Calculations on MgHgSn2P4 (I-4) (+1.6% uniaxial strain along [001], other dimensions held) with GGA-PBEsol yield a lowest zone-center optical phonon frequency (negative if imaginary) of 51.48 1/cm. With HSE06 hybrid DFT, we obtain for LaHfN2 (R-3m, #166) a lowest zone-center optical phonon frequency (negative if imaginary) of 104.0 1/cm.